{"formula": "surface reaction Rh(CH2CHCH2)3(ads) + O(ads) → Rh(CH2CHCH2)2(CH2CHCH)(ads) + OH(ads) on Rh(211)", "xc": "harmonic transition-state theory on rev-vdW-DF2", "remark": "this method missed its lab check on barriers", "common logarithm of the rate constant of the forward reaction in s⁻¹ per site, at 200 °C and unit coverages": -0.6, "common logarithm of the rate constant of the forward reaction in s⁻¹ per site, at 300 °C and unit coverages": 1.7, "common logarithm of the rate constant of the forward reaction in s⁻¹ per site, at 400 °C and unit coverages": 3.3, "log10 of the reverse reaction rate per site in s⁻¹ at unit coverages and 300 °C": -4.2}
{"formula": "surface reaction CH2CCH(ads) + O(ads) → CHCCH(ads) + OH(ads) on Mo(321)", "xc": "harmonic transition-state theory on optB88-vdW//rev-vdW-DF2", "remark": "the same calculation in rev-vdW-DF2 missed its lab check on barriers", "common logarithm of the rate constant of the forward reaction in s⁻¹ per site, at 200 °C and unit coverages": -3.5, "common logarithm of the rate constant of the forward reaction in s⁻¹ per site, at 300 °C and unit coverages": -0.6, "common logarithm of the rate constant of the forward reaction in s⁻¹ per site, at 400 °C and unit coverages": 1.4, "log10 of the reverse reaction rate per site in s⁻¹ at unit coverages and 300 °C": 2.4}
{"formula": "reaction Ru(Me-amd)2(CO)2* → Ru(Me-amd)(CO)2* + Me-amd* on Ru(0001) precovered with 10.1 H per nm²", "case": "1.59 nm² cell, Me-amd: N,N'-dimethylacetamidinate", "xc": "harmonic transition-state theory on optB88-vdW//rev-vdW-DF2", "remark": "the same calculation in rev-vdW-DF2 missed its lab check on clean surfaces' barriers; the search may have missed a lower arrangement of the layer; DFT didn't follow the whole path; may be too fast, as any rise to the separated fragments isn't counted", "log10 k_fwd (s⁻¹) at 200 °C": 11.0, "log10 k_fwd (s⁻¹) at 300 °C": 11.4, "log10 k_fwd (s⁻¹) at 400 °C": 11.7, "log₁₀ of the reaction probability per gas-surface collision at 300 °C, without blocking by the layer": 0.0}
{"formula": "reaction TiCpCl3* + Si* → TiCpCl2* + SiCl* on Si-terminated C49-TiSi2(021) (axes a < c < b)", "xc": "harmonic transition-state theory on optB88-vdW//rev-vdW-DF2", "remark": "the same calculation in rev-vdW-DF2 missed its lab check on barriers; a lower path, on which other bonds change too, may exist; the barrier may be too low, as DFT didn't follow the whole path", "common logarithm of the rate constant of the forward reaction in s⁻¹ per site, at 200 °C and unit coverages": 7.8, "common logarithm of the rate constant of the forward reaction in s⁻¹ per site, at 300 °C and unit coverages": 8.5, "common logarithm of the rate constant of the forward reaction in s⁻¹ per site, at 400 °C and unit coverages": 8.9}
{"formula": "SiFN(CH3)2* → SiN(CH3)2* + F* on the Si-terminated (10-11) surface of hexagonal MoSi2", "xc": "harmonic transition-state theory on RPBE//rev-vdW-DF2", "log10 k_fwd (s⁻¹) at 200 °C": 7.3, "log10 k_fwd (s⁻¹) at 300 °C": 8.5, "log10 k_fwd (s⁻¹) at 400 °C": 9.3, "log10 of the reverse reaction rate per site in s⁻¹ at unit coverages and 300 °C": 5.3}
{"formula": "loss of one H atom from adsorbed CHOH to the Ir(111) surface, leaving COH* and H*", "xc": "harmonic transition-state theory on optB88-vdW//rev-vdW-DF2", "remark": "the same calculation in rev-vdW-DF2 missed its lab check on barriers", "log10 k_fwd (s⁻¹) at 200 °C": 8.3, "log10 k_fwd (s⁻¹) at 300 °C": 9.0, "log10 k_fwd (s⁻¹) at 400 °C": 9.5, "log10 of the reverse reaction rate per site in s⁻¹ at unit coverages and 300 °C": 3.1}